Calculated properties

Within r2SCAN meta-GGA, an In atom (bonded to 6 O; 3.86 Å from the defect) at interstitial H (charge -1; as H on metal; nearest metals In at 1.8 Å, In at 1.9 Å, Ga at 3.1 Å, Ga at 3.2 Å and Zn at 3.4 Å) in InGaZnO4 in the amorphous phase (remark: not checked against measurements; a learned potential made the glass; usually not the lowest form at this charge; includes a lasting rearrangement of the glass; without the cell's charged background, about 0.2 eV higher per unit of positive charge; with the core hole its sign may differ) is found to have an initial-state chemical shift of the In 1s binding energy from its mean in the defect-free film of 0.12 eV and a defect-induced initial-state shift in the In 1s binding energy of the same atom of 0.08 eV.